Simulation summary

Calculations on a C atom (bonded to 3 H and C; one of 2 alike) of intact adsorbed iPrOH on clean AlN(10-10) surface (1.08 nm⁻² coverage) with r2SCAN ΔSCF on r2SCAN+rVV10 geometries (remark: its lab check passed, but had no case like this; at best metastable, as a reacted form is lower) yield a core-level C 1s binding energy (from the vacuum level of the adsorbate-free surface, calibrated to one measured line) of 290.57 eV.
With r²SCAN, we obtain for the P21/c monoclinic phase of Hf0.5Zr0.5O2 with Eu dopants at 18.8% of cation sites and charge-neutralizing O vacancies at 4.69% of sites (fully relaxed, single Hf13Zr13Eu6O61 SQS) (remark: not checked against measurements; 4f levels left out) a calculated band gap (counting any defect levels) of 4.20 eV.
With ωB97M-V without VV10//ωB97X-D3(BJ), we obtain for gaseous Rh(Me-amd)(CO) (name: carbonyl(N,N'-dimethylacetamidinato)rhodium) a dipole moment of 3.55 D.
With RPBE//r2SCAN+rVV10, we obtain for N adsorbed on clean Cu(100), coverage 15.8 nm⁻² (surface unit cell of 1.01 nm²) (remark: a rebuilt layer, which a real surface needn't reach; r2SCAN+rVV10 missed its lab check on level shifts) a work function of 4.55 eV and a change in work function from the unmodified surface of 0.21 eV.